Simulation summary

At the HSE06 on r2SCAN geometries level, an In atom (bonded to 5 O and 1 H; to 6 O without the defect; 2.15 Å from the defect) at an O vacancy holding one H (charge +1; as H on metal; the missing O was bonded to 1 In and 2 Ga; nearest metals Ga at 1.7 Å, In at 2.2 Å, Ga at 2.5 Å, Zn at 3.0 Å and Ga at 3.5 Å) in a-InGaZnO4 at a low density of 5.53 g/cm³ (remark: such values missed their lab check, which had only other elements; a learned potential made the glass) shows a C_Q(¹¹⁵In) of 232 MHz.